Simulation summary

[r2SCAN] Cd2Zn2Se3Te (Pm), Tl_Cd defect (next to 4 Se), 12.5% Tl substitution: lattice constant a = 7.060 Å, lattice constant b = 4.253 Å, lattice constant c = 7.349 Å, mean distance from the doped site to its 4 nearest neighbours = 2.841 Å, change in volume per atom = 1.509 %
[r2SCAN] La6Ga2NO (Fm-3m): lattice constant a = 10.07 Å
[r2SCAN] indium sulfide, Cl_S defect (site 3 of 3) in a sheet, 1 of 12 replaced: lattice constant a = 3.979 Å, lattice constant b = 6.475 Å, height between the outermost atoms = 7.325 Å, mean distance from the doped site to its 3 nearest neighbours = 2.781 Å, change in area per atom = 1.798 %
[r2SCAN] Hf2TiVO8 (Pmmm): lattice constant a = 3.111 Å, lattice constant b = 6.567 Å, lattice constant c = 6.651 Å
[PBEsol] nickel aluminate (I4_1/amd), Rh_Ni defect, 1 of 4 replaced: lattice constant a = 5.765 Å, lattice constant c = 8.090 Å, mean distance from the doped site to its 4 nearest neighbours = 2.050 Å, change in volume per atom = 2.373 %
[r2SCAN] L12 TiRh3, Mn_Ti defect, 1 of 8 replaced: lattice constant a = 3.819 Å, mean distance from the doped site to its 12 nearest neighbours = 2.697 Å, change in volume per atom = -0.110 %
[r2SCAN] InGaAl2O6 (R3m), Zn substituting for In, 1 in 4: lattice constant a = 3.139 Å, lattice constant c = 35.70 Å, mean distance from the doped site to its 6 nearest neighbours = 2.078 Å, change in volume per atom = -1.346 %
[r2SCAN] Pd5ZnP (P4/mmm), S substituting for P, 1 in 4: lattice constant a = 3.896 Å, lattice constant c = 6.807 Å, mean distance from the doped site to its 8 nearest neighbours = 2.429 Å, change in volume per atom = 0.258 %